| Compound | Case | Theory | Remark | Harmonic free energy of adsorption at 10 Pa (200 °C) [eV] | Harmonic free energy of adsorption at 10 Pa (300 °C) [eV] | Harmonic free energy of adsorption at 10 Pa (400 °C) [eV] |
|---|---|---|---|---|---|---|
| HCl adsorbed on the Al/Co-terminated CoAl(110) surface | - | optB88-vdW//rev-vdW-DF2 | the same calculation in rev-vdW-DF2 missed its lab check on binding energies | 0.66 | 0.85 | 1.04 |
| SiH$_{3}$N(CH$_{3}$)$_{2}$* on Si-terminated t-WSi$_{2}$(112) | - | optB88-vdW//rev-vdW-DF2 | the same calculation in rev-vdW-DF2 missed its lab check on binding energies | 0.08 | 0.35 | 0.63 |
| SiF3N(CH3)2 adsorbed on Si-terminated PtSi(011) (axes b < a < c) | - | rev-vdW-DF2 | this method missed its lab check on binding energies | 0.62 | 0.90 | 1.18 |
| CH3CH2I adsorbed on Rh(111) | - | optB88-vdW//rev-vdW-DF2 | the same calculation in rev-vdW-DF2 missed its lab check on binding energies | -0.11 | 0.14 | 0.38 |
| TiI4 adsorbed on Si-terminated TiSi(210) (axes b < c < a) | - | optB88-vdW//rev-vdW-DF2 | the same calculation in rev-vdW-DF2 missed its lab check on binding energies | -1.63 | -1.36 | -1.08 |
| atomic Cl adsorbed on Al/Rh-terminated RhAl(110) | - | optB88-vdW//rev-vdW-DF2 | the same calculation in rev-vdW-DF2 missed its lab check on binding energies | -2.51 | -2.31 | -2.10 |
| adsorbed CH$_{3}$C(CH$_{2}$)NCCH$_{2}$ on Si-terminated CoSi$_{2}$(111) | - | r2SCAN+rVV10//rev-vdW-DF2 | the same calculation in rev-vdW-DF2 missed its lab check on binding energies | -1.22 | -0.92 | -0.62 |
| CO2 adsorbed on Si-terminated ZrSi2(021) (axes c < a < b) | - | optB88-vdW//rev-vdW-DF2 | the same calculation in rev-vdW-DF2 missed its lab check on binding energies | 0.39 | 0.64 | 0.89 |
| Al(N(CH3)2)Cl2 adsorbed on Al-terminated γ-TiAl(110) | - | RPBE//rev-vdW-DF2 | the same calculation in rev-vdW-DF2 missed its lab check on binding energies | 0.10 | 0.38 | 0.66 |
| Zn(Me-amd)(C2H5) adsorbed on Ni(111) | Me-amd: N,N'-dimethylacetamidinate | optB88-vdW//rev-vdW-DF2 | the same calculation in rev-vdW-DF2 missed its lab check on binding energies; some starts fell apart, so it may be short-lived | -0.96 | -0.62 | -0.29 |
| SiO adsorbed on the Al/Sc-terminated Al$_{3}$Sc(111) surface | - | RPBE//rev-vdW-DF2 | the same calculation in rev-vdW-DF2 missed its lab check on binding energies | -0.81 | -0.57 | -0.33 |
| SiHCl3 adsorbed on Mo/Si-terminated tetragonal MoSi2(110) | - | rev-vdW-DF2 | this method missed its lab check on binding energies | -0.60 | -0.34 | -0.10 |
| atomic Cl adsorbed on Si-terminated Mo3Si(110) | - | r2SCAN+rVV10//rev-vdW-DF2 | the same calculation in rev-vdW-DF2 missed its lab check on binding energies | -2.36 | -2.16 | -1.96 |
| CH$_{3}$CH(CH$_{3}$)OH* on Ir(111) | - | rev-vdW-DF2 | this method missed its lab check on binding energies | 0.39 | 0.64 | 0.88 |
| cyclo[CH2CH2CH2CH2CHCH] adsorbed on Si-terminated Mo5Si3(110) | - | optB88-vdW//rev-vdW-DF2 | the same calculation in rev-vdW-DF2 missed its lab check on binding energies | -0.08 | 0.20 | 0.48 |
| NH$_{3}$ on the Ni/Si-terminated NiSi(010) surface (b < a < c setting) | - | optB88-vdW//rev-vdW-DF2 | the same calculation in rev-vdW-DF2 missed its lab check on binding energies | 0.12 | 0.35 | 0.58 |